crystal & space group & case & functional & calculated band gap [eV] & measured \\
\hline
Co4N & Pm-3m & - & rVV10 & 0.00 & - \\
Al-La-Cu compound Al$_2$LaCu & F$\bar{4}$3m & - & r2SCAN & 0.00 & - \\
CuC$_2$P$_3$ & Cmcm & - & r2SCAN+D3(BJ) & 0.00 & - \\
SrTaN2 & R-3m & on the lattice of CaTaN2 & HISS & 0.00 & - \\
rhombohedral BaTiO$_3$ & - & - & HSE06 & 3.80 & BaTiO3 (perovskite, P4mm): band gap 3.3 eV (approximate) \\
ZnPSe$_2$S & P$\bar{1}$ & - & HSE06+D3(BJ) & 2.63 & - \\
TlMgScCl6 & P312 & - & vdW-DF2 & 3.22 & - \\
MgHg$_2$Te$_3$ (magnesium mercury telluride) & Imm2 & at 6 GPa & evGW0@r2SCAN & 1.57 & - \\
Mg$_4$GeSiO$_8$ & P3m1 & on the lattice of Mg4SnSiO8 & PBEsol & 3.55 & - \\
KMg4SbBi2 & P4/mmm & +0.8% uniaxial strain along [001] & r2SCAN & 1.07 & - \\
Ta-Pt compound Ta$_3$Pt$_4$ & I4/mmm & - & HISS & 0.00 & - \\
Nb-Au compound NbAu$_5$ & Cmmm & - & PBEsol & 0.00 & - \\